DFT results

Formula; Space group; Functional; Surface energy γ [J m-2]
Cs(O2)2Cl; I4/mmm; r²SCAN, for its lowest face; 0.03